DFT results

Q: What does r2SCAN give for Ca2Mg3Pd (R-3m, rhombohedral)?
A: The formation enthalpy is -0.28 eV atom⁻¹.

Q: What does r2SCAN+U give for FeSb(P2O7)2 (Pna2_1, orthorhombic)?
A: The atomic volume is 12.4 A^3/atom.

Q: What does r2SCAN + spin-orbit coupling give for Mg2HfS4 (P4_122, tetragonal)?
A: The valence-band spin splitting Δ_v is 0.00 meV, the linear spin-splitting coefficient for holes is 0.05 eV Å and the spin splitting Δ_CB is 0.00 meV.

Q: What does HSE06 give for AgZnScF6 (P-31c, trigonal)?
A: The calculated electronic band gap is 4.75 eV.

Task: estimate the r2SCAN+rVV10 result for SrIn2Bi (P4/mmm).
Answer: wavelength at the reflectance minimum 440 nm and reflectance at the dip minimum 67 %

Task: estimate the r2SCAN+rVV10 result for Tl9GdTe6 (I4/m, tetragonal).
Answer: electron DOS effective mass 0.35 m0, N_C (300 K) 5.3e+18 cm⁻³, gap to the next-higher conduction band in the same spin channel 0.46 eV, energy distance to the bottom of the conduction band of opposite spin 0.00 eV, effective hole mass 0.37 m0 and hole DOS effective mass 0.30 m0

Task: estimate the r2SCAN result for Rh7Sn (Fm-3m, cubic).
Answer: elastic stiffness C11 369 GPa, elastic stiffness C12 193 GPa and elastic stiffness C44 163 GPa

Q: What does r2SCAN give for ScMgPd2Al2 (P-3m1, trigonal)?
A: The imaginary dielectric function ε_2 (interband only) at 0.5 eV is 75, the imaginary dielectric function ε_2 (interband only) at 0.75 eV is 31, the imaginary dielectric function ε_2 (interband only) at 1 eV is 19, the imaginary dielectric function ε_2 (interband only) at 1.25 eV is 17, the imaginary dielectric function ε_2 (interband only) at 1.5 eV is 19 and the imaginary dielectric function ε_2 (interband only) at 2 eV is 9.1.

Q: What does r2SCAN give for LaMgCu2Zn (I-4m2)?
A: The wavelength at the reflectance minimum is 650 nm and the reflectance at the dip minimum is 61 %.

Q: What does r2SCAN+rVV10 give for La6CTe5 (C2/m, monoclinic)?
A: The σ_abs/V for a small spherical nanoparticle in water at λ = 400–700 nm is 8.7 μm²/μm³ and the σ_abs/V for a small spherical nanoparticle in water at λ = 700–1350 nm is 17 μm²/μm³.

Q: What does r2SCAN give for CuRhO2 (P63/mmc)?
A: The Cu 3d electron count per atom (filled states) is 9.6, the DOS-weighted average of E − E_VBM over occupied Cu 3d states is -1.86 eV, the Rh 4d electron count per atom (filled states) is 7.3, the DOS-weighted average of E − E_VBM over occupied Rh 4d states is -2.48 eV, the O 2p electron count per atom (filled states) is 4.9 and the DOS-weighted average of E − E_VBM over occupied O 2p states is -5.42 eV.

Q: What does r2SCAN+U+rVV10 give for C6H18N2O10Te2V2 (P2_1/c, monoclinic)?
A: The effective electron mass in the c direction is 31 m0 and the electron effective mass m_e* along the b direction is 33 m0.